With r2SCAN meta-GGA, we obtain for an interstitial H atom (H_i) in tetragonal Ti2TaAl9 (I4/mmm, no. 139) a change in total magnetic moment of the cell on adding one H atom of 0.00 μ_B.
Calculations on orthorhombic LiZn6IO4F12 (Pmmm, no. 47) with r2SCAN+rVV10 yield a V/N of 11.3 Å^3/atom.
Calculations on monoclinic CsGaSe2 (C2/c, no. 15) (gap: HSE06) with the Bethe-Salpeter equation (on r2SCAN's bands, from HSE06's gap) yield a first bright exciton energy (based on the HSE06 gap) of 3.33 eV.
With r2SCAN+U, we obtain for orthorhombic Li4Mn2TiSnO8 (P222_1, no. 17) a theoretical density of 4.48 g/cc and an energy relative to the most stable decomposition products of 44 meV atom⁻¹.